Computed values

compound; space group; method; result
Y2NiGe; P2_1/m, #11; DFT (r2SCAN); volume 21.7 Å³/atom
Li4BaPb8; I4/mmm, #139; r2SCAN, with independent particles; "film's extinction coefficient k at 365 nm 3.28; film's refractive index n at 365 nm 1.36"